First-principles data

formula, symmetry, system, theory, remark, ionization potential (IP) [eV]
rhombohedral Sc₂(CN₂)₃ (scandium carbodiimide), R3̄c, (011̄2) slab, r2SCAN, -, 6.6
triclinic TiGeF₆ (001), P1̄, -, r2SCAN, -, 8.4
monoclinic KCa₂Ta₃O₁₀ (001), P2₁/m, -, r2SCAN, -, 5.6
scheelite lanthanum niobate (001), -, -, r2SCAN, -, 7.1
perovskite calcium manganite (121), Pnma, -, r2SCAN, -, 6.4
orthorhombic Zn₂TiSnN₄ (010), Pmn2₁, -, r2SCAN, -, 5.8
monoclinic SrLaIrH₆Te (110), P2/m, -, r2SCAN, -, 5.2
rhombohedral PrSmAl₂O₆ (101̄4), R32, -, r2SCAN, 4f levels left out, 6.6